Computed values

At the OFR2 level, a Sb-for-Pd substitution in Al2Pd (Fm-3m) (1 out of 16) (remark: doubtful: it includes the strain energy of another functional's geometry) shows an energy of substitution of 1.82 eV.

According to HSE06, a N-for-B substitution in MnB2 (P6/mmm) (1 out of 16) (remark: doubtful: it includes the strain energy of another functional's geometry) has an energy of substitution of 2.60 eV.